First-principles data

HSE gives CuIn₂PS₂ in #119 a theoretical direct gap Eg^dir of 0.99 eV and a bandgap calculated with spin–orbit coupling (SOC) of 0.98 eV.